{"formula": "Si(100)-(2×1), with one Br on each dimer atom", "case": "one impact of a neutral 5 eV Cl atom, incident along the normal, aimed at a point 0.1 Å from the highest Si atom, on a line that passes 0.77 Å from Br 2.1 Å above the top and 0.10 Å from Si at the top, slab at 0 K, depths below the host's highest atom, negative above it", "xc": "r2SCAN molecular dynamics", "remark": "one trajectory, not a mean", "projectile nearest-neighbour distance after 1.3 fs [Å]": 3.86, "projectile nearest-neighbour distance after 13 fs [Å]": 3.25, "projectile nearest-neighbour distance after 24.7 fs [Å]": 2.64, "projectile nearest-neighbour distance after 36.7 fs [Å]": 2.06, "projectile nearest-neighbour distance after 45.6 fs [Å]": 1.85, "projectile nearest-neighbour distance after 57.5 fs [Å]": 2.11}